Li4P2O7 (space group P21/c) by r²SCAN => electron effective mass for density of states calculations 0.61 m0, effective density of states in the conduction band at 300 K 1.2e+19 cm^-3, gap to the next-higher conduction band 0.57 eV, hole effective mass mh* 17 m0, valence-band density-of-states effective mass 16 m0, VB effective density of states at 300 K 1.5e+21 cm^-3
AgCd2WO6 (space group C2/m) by r²SCAN => electron effective mass for density of states calculations 5.4 m0, effective density of states in the conduction band at 300 K 3.1e+20 cm^-3, energy distance to the next-lowest conduction band with the same spin orientation 1.54 eV, hole effective mass mh* 8.6 m0, valence-band density-of-states effective mass 7.8 m0, VB effective density of states at 300 K 5.5e+20 cm^-3
FrY(CO3)2 (space group C2/c) by r²SCAN => electron effective mass for density of states calculations 1.1 m0, effective density of states in the conduction band at 300 K 3.1e+19 cm^-3, gap to the next-higher conduction band 0.25 eV, hole effective mass mh* 3.0 m0, valence-band density-of-states effective mass 4.8 m0, VB effective density of states at 300 K 2.7e+20 cm^-3
MgGa2SnO6 (space group R3) by r²SCAN => electron effective mass for density of states calculations 0.27 m0, effective density of states in the conduction band at 300 K 3.6e+18 cm^-3, gap to the next-higher conduction band 3.49 eV, hole effective mass mh* 2.7 m0, valence-band density-of-states effective mass 8.0 m0, VB effective density of states at 300 K 5.7e+20 cm^-3